formula, space group, functional, C_abs/V of a small sphere in water (400–700 nm) [μm²/μm³], C_abs/V of a small sphere in water (700–1350 nm) [μm²/μm³]
BaZn2, C2/m, DFT (r2SCAN), 19, 6.3
hexagonal Ti5Zn, "P-62m, #189", DFT (r2SCAN), 14, 3.7
tetragonal TiCuSn, "I4/mmm, #139", DFT (r2SCAN), 15, 4.6
Pd4CuSn, C2/m, DFT (r2SCAN), 23, 5.0
tetragonal HfNbSn, "I4/mmm, #139", DFT (r2SCAN), 14, 5.1
tetragonal BaPtZnSn2, "P4/nmm, #129", DFT (r2SCAN), 19, 7.3
CaAu10Sn, Pmmm, DFT (r2SCAN), 24, 4.1
tetragonal V2WAl, "P4/mmm, #123", DFT (r2SCAN), 11, 2.9
cubic ScZrRhIr, "F-43m, #216", DFT (r2SCAN), 18, 6.5
orthorhombic La6GaSi2, "Immm, #71", DFT (r2SCAN), 17, 4.6
tetragonal V2WMo, "P4/mmm, #123", DFT (r2SCAN), 11, 4.3
orthorhombic Sr2NiZn3, "Pmm2, #25", DFT (r2SCAN), 25, 7.3